DFT results

hexagonal Hf6AuAs2 (hafnium gold arsenide) (P-62m, no. 189)
functional: MACE-MPA-0 (machine-learned potential)
lowest optical phonon at the zone centre (negative if imaginary): 50.37 cm⁻¹

MnGaGe (P4/nmm), V substituting for Mn, 1 in 8
functional: DFT-PBEsol
lattice constant a: 3.893 Å
lattice constant c: 5.815 Å
mean distance from the doped site to its 12 nearest neighbours: 2.648 Å
change in volume per atom: 1.952 %

rhombohedral HgZnO2 (mercury zinc oxide) (R-3m, no. 166), (10-10) face, 4.6 Å film
functional: DFT-PBEsol
surface energy: 1.0 J/m²

rhombohedral CaAgF3 (calcium silver fluoride) (R3c, no. 161), neutral antisite Ag on the Ca sublattice, 30-atom cell, from the pure elements
functional: DFT-PBEsol
defect formation energy: 8.6 eV

K2SrCdBi2 (P-4m2)
functional: DFT-HSE06
remark: doubtful: it includes the strain energy of another functional's geometry
energy of mixing from KSrBi and KCdBi in the P4/nmm structure: -30.45 meV/atom

(100) orthorhombic GaAl4PSb4 surface (Imm2, no. 44), 4.3 Å film
functional: DFT-HSE06
surface energy: 0.5 J/m²

monoclinic AlNbO4 (C2/m, no. 12), Sn dopant on an Al site, 1 in 6
functional: HISS
calculated widest gap near the Fermi level: 3.943 eV
calculated gap between filled and empty levels: 2.170 eV
net spin moment of the cell: 1 μB
largest spin moment on one atom: 0.458 μB

trigonal KNaGe2As2 (P3m1, no. 156)
functional: DFT-r2SCAN
energy of formation: -0.4 eV per atom